r²SCAN gives Cs2NiF5 (P4/mmm) a largest normal-mode wavenumber at the simulation cell's Brillouin-zone center of 582.8 cm-1 and a largest single-site spin moment (m_max) of 0.837 Bohr magnetons.
HSEsol gives tetragonal ordered Mg2.5Cd0.5Pt2Au (I4/mmm, No. 139) (at 5 GPa) an atomic volume of 15.5 Å³ per atom.
PET-MAD-S 1.6 (machine-learned potential) predicts that monoclinic Cd1 Pb1 Se4 Sn2 (P2/m, No. 10) (+0.75% uniaxial strain along [100]) has an atomic volume of 26.9 Å³ per atom.
AM05 gives Cu2ZnCl4 (P-42m) an average electron effective mass of 0.34 mₑ.
HSE gives orthorhombic Ru1 Ti3 (Immm, No. 71) (on the lattice of Zr3Ru) a computed VBM–CBM gap of 0.00 eV.
HSE predicts that Si2CGe (Fmm2) has an atomic volume of 16.3 Å³ per atom.
GGA-PBEsol gives NbMoN2 (Pnnm) a Debye temperature derived from elastic moduli of 724.0 K.
GGA-PBEsol gives MgPo (F-43m) a hole effective mass (harmonic mean over directions) of 0.220 mₑ, a Voigt–Reuss–Hill shear modulus of 9.23 GPa, a Young's modulus (Voigt–Reuss–Hill average) of 25.15 GPa, an elastic constant C11 of 37.96 GPa and an elastic constant C12 of 26.82 GPa.